| Compound | Symmetry | Functional | Work function Φ [eV] |
|---|---|---|---|
| (131) orthorhombic niobium digermanide surface | Cmcm, no. 63 | r2SCAN meta-GGA | 4.46 |